Simulation summary

Within BEEF-vdW, MoZrN (Pmn2<sub>1</sub>) (on the lattice of TiMoN) is found to have a density of states N(E) averaged over approximately E<sub>F</sub> ± 0.2 eV of 0.498 states/eV per atom. Within PBEsol, Cr<sub>3</sub>N (P6<sub>3</sub>22) (-4.5% biaxial strain in the (0001) plane, other dimensions held) is found to have a density of states N(E) averaged over approximately E<sub>F</sub> ± 0.2 eV of 0.826 states/eV per atom, an E<sub>strain</sub> of 97.10 meV/atom and a half-trace of the in-plane stress tensor (compression negative) of -39.30 GPa. orthorhombic nickel germanide (+1% uniaxial strain along [001]) was studied in LDA, where its density of states N(E) averaged over approximately E<sub>F</sub> ± 0.2 eV equals 0.305 states/eV per atom, its E<sub>strain</sub> equals 0.571 meV/atom and its axial stress under uniaxial loading (tensile positive) equals 1.306 GPa. Within r2SCAN-L, InZn<sub>2</sub>Hf<sub>3</sub> (P4/mmm) is found to have a density of states N(E) averaged over approximately E<sub>F</sub> ± 0.2 eV of 0.781 states/eV per atom. Within PBEsol, Co<sub>2</sub>NdMgP<sub>2</sub> (P-3m1) is found to have a density of states N(E) averaged over approximately E<sub>F</sub> ± 0.2 eV of 1.075 states/eV per atom, a spin polarization ratio near the Fermi energy of 46.32 % and a highest spin magnetic moment among all atomic sites of 3.148 μ_B. Cr3Si-type AuV<sub>3</sub> was studied in WC, where its density of states N(E) averaged over approximately E<sub>F</sub> ± 0.2 eV equals 1.757 states/eV per atom. Within mBEEF, Mg<sub>5</sub>Sr (P6/mmm) (on the lattice of SrIn5) is found to have a density of states N(E) averaged over approximately E<sub>F</sub> ± 0.2 eV of 0.488 states/eV per atom. Zr2NbSb (Ama2) was studied in optB88-vdW, where its density of states N(E) averaged over approximately E<sub>F</sub> ± 0.2 eV equals 1.363 states/eV per atom.